Simulation summary

At the DFT-r2SCAN level, a phosphorus-site vacancy next to the hydrogen interstitial in zinc blende gallium phosphide in F-43m (charge +2, C3v symmetry, local vibrational mode: the 2nd highest of 2, a bend or wag of H across its bond to Ga, 2-fold degenerate) shows a harmonic frequency of 543 cm⁻¹ and a harmonic wavenumber for a supercell of 64 lattice sites with single-k-point sampling of 550 cm⁻¹.

According to HSE06-D3(BJ)//r²SCAN+rVV10 with a CCSD(T) cluster correction, the etch step (*Si)3SiCl + H2O(g) → (*Si)2SiCl(OH) + *SiH (H2O breaking the Si-Si back bond) on Cl-terminated Si(111) (one Cl per surface Si atom) (1.15 nm² surface cell) (remark: r2SCAN+rVV10 missed its lab check on barriers) has an Ea (from the adsorbed state) of 2.50 eV, a transition-state energy minus the sum of the isolated reactant energies of 2.41 eV, an Ea (reverse) of 1.91 eV and an effective activation energy Ea,eff (greatest rise from any state to any later state) of 2.50 eV.

According to rev-vdW-DF2, ligand elimination from Al(CH3CH(CH2)CH3)3* to Al(CH3CH(CH2)CH3)2* + CH3CH(CH2)CH3* on the CH2CHCH2-covered (1.8 per nm²) Al/Ni-terminated (110) face of NiAl (surface cell area 1.64 nm²) (remark: this method missed its lab check on clean surfaces' barriers; the barrier may be too high, as the path starts above the reactants' lowest state; the saddle has no imaginary mode on a rigid slab; the layer rearranges into a higher form than its reference, and a lower one may exist) has an energy barrier for the surface reaction from the adsorbed initial state of 0.50 eV.

According to DFT-PBEsol, the band of the C-H stretch of CH3 bonded to N (the lower in wavenumber of 2 such; 2 modes per cell) at the reacting site before the step NMe2* + H* → HNMe2 (earlier: HNMe2 dissociates at a bond to H) on adsorbate-free Rh(111) (cell area 1.0 nm²) (remark: not checked against measurements) has an IR intensity per cell from the dynamic dipole normal to the surface of 5.0 km/mol.